We ran PBEsol on KSnCl<sub>3</sub> (R3c) and found that its density is 2.77 g/cm³. When RbMgAlF6 (Imma) is calculated with r²SCAN+rVV10 (remark: without LO-TO splitting), the highest Γ-point phonon frequency is 658 cm⁻¹.